{"formula": "Mn2Rh9Cu", "sg": "P4/mmm", "case": "neutral Rh vacancy (site 1 of 4), 48-atom cell", "xc": "vdW-DF2", "density of states within about 0.4 eV of the Fermi level [states/eV per atom]": 1.356, "spin polarisation near the Fermi level [%]": 25.21, "net spin moment of the cell [μB]": 20.89, "largest spin moment on one atom [μB]": 2.747}
{"formula": "GeSi7C7Sn", "sg": "Cm", "case": "neutral Si-on-C antisite (site 2 of 7), 48-atom cell", "xc": "PBEsol", "density of states within about 0.4 eV of the Fermi level [states/eV per atom]": 0.084}
{"formula": "tetragonal Pt2CuAl", "sg": "No. 123", "xc": "WC", "density of states within about 0.4 eV of the Fermi level [states/eV per atom]": 0.206}
{"formula": "hexagonal BaNi3Ge2", "sg": "No. 194", "xc": "HSE06", "density of states within about 0.4 eV of the Fermi level [states/eV per atom]": 0.452}
{"formula": "tetragonal MgMnAu14", "sg": "No. 123", "xc": "r2SCAN-L", "density of states within about 0.4 eV of the Fermi level [states/eV per atom]": 0.329, "spin polarisation near the Fermi level [%]": -12.29, "largest spin moment on one atom [μB]": 4.222}
{"formula": "orthorhombic YbNiC2", "sg": "No. 38", "xc": "GAM", "remark": "4f moments left out", "density of states within about 0.4 eV of the Fermi level [states/eV per atom]": 0.171, "largest spin moment on one atom [μB]": 0.000}
{"formula": "Ti2Ni-type Hf2Rh", "case": "substitutional Ta impurity at the Hf site (Ta_{Hf}) (6-fold site), 1 in 16", "xc": "vdW-DF-cx", "density of states within about 0.4 eV of the Fermi level [states/eV per atom]": 0.950}
{"formula": "tetragonal CsCo2Se2", "sg": "No. 139", "case": "substitutional Zn impurity at the Co site (Zn_{Co}), 25% Zn", "xc": "HSE12s", "density of states within about 0.4 eV of the Fermi level [states/eV per atom]": 0.004, "net spin moment of the cell [μB]": 7, "largest spin moment on one atom [μB]": 2.674}
{"formula": "tetragonal NiAl2O4 (nickel aluminum oxide)", "sg": "No. 141", "case": "substitutional Sc impurity at the Ni site (Sc_{Ni}), 1 in 4", "xc": "HISS", "density of states within about 0.4 eV of the Fermi level [states/eV per atom]": 0.000, "net spin moment of the cell [μB]": 5, "largest spin moment on one atom [μB]": 1.746}
{"formula": "Nb2B3", "sg": "C2/c", "xc": "rev-vdW-DF2", "density of states within about 0.4 eV of the Fermi level [states/eV per atom]": 0.289}
{"formula": "hexagonal ZrTa2AlC2", "sg": "No. 194", "xc": "PBEsol", "density of states within about 0.4 eV of the Fermi level [states/eV per atom]": 0.284}
{"formula": "trigonal Pd25Ge9", "sg": "No. 147", "case": "substitutional Sn impurity at the Ge site (Sn_{Ge}) (8-fold site), 1 in 9", "xc": "OFR2", "density of states within about 0.4 eV of the Fermi level [states/eV per atom]": 0.439}
{"formula": "trigonal Y21Se12Cl2", "sg": "No. 147", "case": "far pair", "xc": "r2SCAN", "density of states within about 0.4 eV of the Fermi level [states/eV per atom]": 0.667, "interaction energy of the pair (negative for attraction) [eV]": 0.013}
{"formula": "monoclinic WHfTe2S2", "sg": "No. 8", "xc": "LDA", "density of states within about 0.4 eV of the Fermi level [states/eV per atom]": 0.549}
{"formula": "monoclinic Sr6AuN", "sg": "No. 12", "case": "neutral Sr monovacancy (V_{Sr}) (9-fold site), 32-atom cell", "xc": "rev-vdW-DF2", "density of states within about 0.4 eV of the Fermi level [states/eV per atom]": 0.791}
{"formula": "orthorhombic Y4PdS2", "sg": "No. 63", "case": "neutral Pd monovacancy (V_{Pd}), 28-atom cell", "xc": "r2SCAN", "density of states within about 0.4 eV of the Fermi level [states/eV per atom]": 0.682}
{"formula": "tetragonal CaAu4Al8Si", "sg": "No. 99", "case": "neutral Au antisite on the Al site (Au_{Al}) (site 1 of 4), 28-atom cell", "xc": "HSE06", "density of states within about 0.4 eV of the Fermi level [states/eV per atom]": 0.242}
{"formula": "tetragonal Sc2AsSe", "sg": "No. 123", "case": "neutral As monovacancy (V_{As}), 32-atom cell", "xc": "r2SCAN+SOC", "density of states within about 0.4 eV of the Fermi level [states/eV per atom]": 0.451}
{"formula": "tetragonal Ta3Mn", "sg": "No. 123", "case": "substitutional Zr impurity at the Ta site (Zr_{Ta}) (13-fold site), 1 in 24", "xc": "PBEsol", "density of states within about 0.4 eV of the Fermi level [states/eV per atom]": 0.766}
{"formula": "monoclinic Pd3PtGe2", "sg": "No. 15", "case": "substitutional Bi impurity at the Ge site (Bi_{Ge}), 1 in 8", "xc": "r2SCAN", "density of states within about 0.4 eV of the Fermi level [states/eV per atom]": 0.279}
{"formula": "Bi2Te3-type diindium tritelluride", "sg": "No. 166", "case": "substitutional Hg impurity at the In site (Hg_{In}), 1 in 14", "xc": "HISS", "density of states within about 0.4 eV of the Fermi level [states/eV per atom]": 0.248}
{"formula": "MgLa2VO6", "sg": "R-3", "xc": "PBEsol", "density of states within about 0.4 eV of the Fermi level [states/eV per atom]": 0.354, "spin polarisation near the Fermi level [%]": 96.47, "largest spin moment on one atom [μB]": 0.789}
{"formula": "monoclinic Nb2W2S5Se3", "sg": "No. 6", "case": "substitutional Cl impurity at the S site (Cl_{S}) (site 2 of 5), 1 in 10", "xc": "rev-vdW-DF2", "density of states within about 0.4 eV of the Fermi level [states/eV per atom]": 0.427}
{"formula": "tetragonal Nb3WMo4", "sg": "No. 123", "xc": "BLYP", "density of states within about 0.4 eV of the Fermi level [states/eV per atom]": 0.601}